First-principles data

compound; symmetry; system; method; remark; result
Ga5InP6; Pm; neutral Ga antisite on the P site (Ga(P)) (site 1 of 6), 24-atom host supercell, chemical potentials taken from the elemental phases; r2SCAN+D3(BJ)-ATM; -; defect formation energy 2.5 eV
BiTeSeCl4; P-1; -; r2SCAN+D3(BJ); -; mixing enthalpy with respect to P-1 BiTe2Cl4 and P-1 BiSe2Cl4 -21.89 meV per atom
Ga3InP3Sb; P3m1; (11-20)-oriented surface, 10.1-Å-thick slab; LDA; -; electron affinity (EA) 4.1 eV
InAgIrMg; F-43m; (110)-oriented surface, 6.8-Å-thick slab; HSE06; -; work function Φ 4.3 eV
CdBeSe2; Pmc21; -; r2SCAN; -; average electron effective mass 0.17 m_e
NiCo4Fe; P3m1; -; HSE12; -; calculated E_gap 0.0 eV
tetragonal InTe; -; -; TM; -; calculated gap between the highest occupied and lowest unoccupied levels 0.085 eV
Ba4SiCl4; C2/m; -; r2SCAN+D3(BJ)-ATM; doubtful; orientationally averaged effective hole mass (harmonic average) 0.932 m_e
AgPd4; R-3m; (10-11)-oriented surface, 4.8-Å-thick slab; r2SCAN; doubtful; mean density of states in a window of roughly ±0.2 eV centred on E_F 1.535 states/eV per atom
CuRhZrSi2; I-4m2; neutral Zr antisite on the Cu site (Zr(Cu)), 25 atoms per supercell; HSE06; -; mean density of states in a window of roughly ±0.4 eV centred on E_F 0.243 states/eV per atom
Al2Mo2V3Nb; C2; -; PET-OMAD-S (machine-learned potential); -; "transverse sound velocity v_t of the polycrystalline aggregate 3.216 km s⁻¹; θ_D from the mean sound velocity 440.1 K"
MgNi4As2; P42/mnm; neutral Mg-on-Ni antisite, 28-atom cell, from the pure elements; LDA; doubtful: it includes the strain energy of another functional's geometry; defect formation energy 0.1 eV
KCNSe; P21/c; -; r2SCAN+D3(BJ)-ATM; -; calculated min. direct gap 4.329 eV
Cs5HF4; I4/m; (110) surface, 6.7 Å film; HSE06; -; ionization energy 3.8 eV
Mn6Nb7; R-3m; -; r2SCAN; -; average volume per atom 15 Å³ per atom
orthorhombic SiS2; Ibam; Rh dopant on a Si site (Rh(Si)), Rh doping level: 25%; rVV10; -; "lattice constant a 5.298 Å; unit cell dimension b 9.497 Å; c-axis length 5.964 Å; avg. dopant–NN distance (4 neighbors) 2.270 Å; change in average atomic volume 1.673 %"